According to harmonic transition-state theory on r2SCAN+rVV10//rev-vdW-DF2, the reaction NH3* + F* → NH2* + HF* on Rh(100) (remark: the same calculation in rev-vdW-DF2 missed its lab check on barriers) has a log10 of the backward rate constant in s⁻¹ (300 °C, per site at unit coverages) of 9.1. According to harmonic transition-state theory on rev-vdW-DF2, the reaction Si2H6* + Cl* → SiH3SiH2* + HCl* on Ru/Si-terminated CsCl-type RuSi(110) precovered with 7.2 Cl per nm² (0.97 nm² cell) (remark: this method missed its lab check on clean surfaces' barriers; an adsorbed state may be short-lived; the surface itself rearranges; an adsorbate has partly split; the barrier may be far too high, as the path may not begin at the reactant's lowest pose; the layer rearranges into a higher form than its reference, and a lower one may exist) has a log10 of the backward rate constant in s⁻¹ (300 °C, per site at unit coverages) of 5.1. According to harmonic transition-state theory on rev-vdW-DF2, the reaction Ru(PhEt)(chd)* + O* → Ru(cyclo[C(CHCH3)CHCHCHCHCH])(chd)* + OH* on Ru(0001) (PhEt: ethylbenzene, chd: 1,3-cyclohexadiene) (remark: this method missed its lab check on barriers; an adsorbate's ring lies on the surface, and has nearly left its metal) has a log10 of the backward rate constant in s⁻¹ (300 °C, per site at unit coverages) of -15.2. According to harmonic transition-state theory on RPBE//rev-vdW-DF2, the elementary step cyclo[C(CH2CH3)(SiH3)CHCHCHCH]* → (EtCp)* + SiH3* on Ni/Si-terminated (010) NiSi in the b < a < c axis convention (remark: a pose with a barely broken bond is lower) has a log10 of the backward rate constant in s⁻¹ (300 °C, per site at unit coverages) of 0.3. At the harmonic transition-state theory on optB88-vdW//rev-vdW-DF2 level, the splitting of adsorbed SiFI3 into adsorbed SiI3 and one fluorine adatom on the silicon-terminated (10-11) plane of hexagonal MoSi2 (remark: the same calculation in rev-vdW-DF2 missed its lab check on barriers; the surface itself rearranges; an adsorbate has partly split) shows a log10 of the backward rate constant in s⁻¹ (300 °C, per site at unit coverages) of -3.5. According to harmonic transition-state theory on rev-vdW-DF2, the reaction HfCpCl* → Hf(Cp)* + Cl* on Si-terminated HfSi(210) (axes b < c < a) (remark: this method missed its lab check on barriers; a lower minimum than the products' lies just after the saddle) has a log10 of the backward rate constant in s⁻¹ (300 °C, per site at unit coverages) of 9.9. According to harmonic transition-state theory on RPBE//rev-vdW-DF2, the reaction SiH2I2* → SiHI2* + H* on Si-terminated PtSi(011) (axes b < a < c) precovered with 6.3 Cl per nm² (1.58 nm² cell) (remark: the surface itself rearranges) has a log10 of the backward rate constant in s⁻¹ (300 °C, per site at unit coverages) of 3.8 and a log10 of the reaction probability per collision from the gas (300 °C, if the layer doesn't block it) of -30.1. At the harmonic transition-state theory on r2SCAN+rVV10//rev-vdW-DF2 level, the reaction BH3* → BH2* + H* on Mo(110) precovered with 2.3 acac per nm² (1.75 nm² cell, acac: acetylacetonate) (remark: the same calculation in rev-vdW-DF2 missed its lab check on clean surfaces' barriers; the layer rearranges into a higher form than its reference, and a lower one may exist; the layer has a lower arrangement that the search missed; the barrier may be too high, as the path starts above the reactants' lowest state) shows a log10 of the backward rate constant in s⁻¹ (300 °C, per site at unit coverages) of 7.8.